First-principles data

BiTaNa₂O₆ [R3, rhombohedral], +0.8% biaxial strain parallel to (101̄0)
functional: DFT (PBEsol)
remark: without LO-TO splitting
highest Γ-point phonon frequency: 792 cm⁻¹

CoNbTiSi₂ [I4̄m2, tetragonal]
functional: SevenNet-0 (machine-learned potential)
remark: without LO-TO splitting
highest Γ-point phonon frequency: 584 cm⁻¹

MgSb₂ [Pna2₁, orthorhombic]
functional: DFT (r2SCAN)
remark: without LO-TO splitting
highest Γ-point phonon frequency: 269 cm⁻¹

cubic inverse perovskite Ca₃GeO, under 4 GPa
functional: DFT (PBEsol)
remark: without LO-TO splitting
highest Γ-point phonon frequency: 390 cm⁻¹

TiAuGa2 [P4/mmm], on the lattice of TiAuAl2
functional: DFT (PBEsol)
remark: without LO-TO splitting
highest Γ-point phonon frequency: 253 cm⁻¹

Al₂B₄N₅As [R3, rhombohedral]
functional: DFT (r2SCAN)
remark: without LO-TO splitting
highest Γ-point phonon frequency: 1178 cm⁻¹

Zr₅HfN₆ [P4/mmm, tetragonal]
functional: PET-OMat-S (machine-learned potential)
remark: without LO-TO splitting
highest Γ-point phonon frequency: 516 cm⁻¹

In2Br4ICl [Cm], on the lattice of Sc2Br4ICl
functional: MACE-MPA-0+D3(BJ) (machine-learned potential)
remark: without LO-TO splitting
highest Γ-point phonon frequency: 237 cm⁻¹

BiCa₄S₂I [I4/mmm, tetragonal]
functional: DFT-LDA
remark: without LO-TO splitting
highest Γ-point phonon frequency: 246 cm⁻¹

GaScRb₂Br₆ [R3̄, rhombohedral]
functional: DFT (r2SCAN)
remark: without LO-TO splitting
highest Γ-point phonon frequency: 225 cm⁻¹

Ni₂YMg₂ [I4/mmm, tetragonal]
functional: HISS
remark: without LO-TO splitting
highest Γ-point phonon frequency: 346 cm⁻¹

BaTeF₆ [C2/m, monoclinic], lattice parameters set to SrTeF₆ values
functional: hybrid DFT (HSE06)
remark: without LO-TO splitting
highest Γ-point phonon frequency: 562 cm⁻¹

CdBeSr₄P₂As₂ [Pm, monoclinic]
functional: MACE-MPA-0 (machine-learned potential)
remark: without LO-TO splitting
highest Γ-point phonon frequency: 579 cm⁻¹

CdHg2Te3 [I-4m2]
functional: DFT (PBEsol)
remark: without LO-TO splitting
highest Γ-point phonon frequency: 145 cm⁻¹

Ba2SrCu3O6 [C2/m], +2.4% biaxial strain in the (100) plane
functional: DFT (r2SCAN)
remark: without LO-TO splitting
highest Γ-point phonon frequency: 413 cm⁻¹

AgPdC₂ [P6₃/mmc, hexagonal]
functional: MACE-MPA-0 (machine-learned potential)
remark: doubtful: it relaxed to a cell whose proportions differ from the given one's by over 8%; without LO-TO splitting
highest Γ-point phonon frequency: 522 cm⁻¹

AlMoPt6 [P4/mmm]
functional: DFT (PBEsol)
remark: without LO-TO splitting
highest Γ-point phonon frequency: 254 cm⁻¹

Ga2AlNP2 [I-4m2], -1.5% uniaxial strain along [001]
functional: DFT (PBEsol)
remark: without LO-TO splitting
highest Γ-point phonon frequency: 511 cm⁻¹

NiVTa₂ [P4/mmm, tetragonal]
functional: DFT (r2SCAN)
remark: without LO-TO splitting
highest Γ-point phonon frequency: 274 cm⁻¹

Ti3S4Se2 [P3m1]
functional: rVV10
remark: without LO-TO splitting
highest Γ-point phonon frequency: 359 cm⁻¹

Cd₄MgSe₂Te₃ [R3m, rhombohedral], under 2 GPa
functional: PET-OMat-S (machine-learned potential)
remark: without LO-TO splitting
highest Γ-point phonon frequency: 278 cm⁻¹

MnNa₃H₆ [R3̄, rhombohedral], -3.6% biaxial strain parallel to (112̄0)
functional: CHGNet 0.3.0 (machine-learned potential)
remark: without LO-TO splitting
highest Γ-point phonon frequency: 2075 cm⁻¹

HfSn2O6 [P-31m], +1.2% uniaxial strain along [0001]
functional: N12
remark: without LO-TO splitting
highest Γ-point phonon frequency: 712 cm⁻¹

AlGaN₂ [C2/m, monoclinic]
functional: DFT (PBEsol)
remark: without LO-TO splitting
highest Γ-point phonon frequency: 715 cm⁻¹